Computed values

We ran r2SCAN meta-GGA on orthorhombic Sr2PtAgIn4 (space group Amm2) and found that its resistivity times mean free path along worst axis is 22.9 ×10⁻¹⁶ Ω m².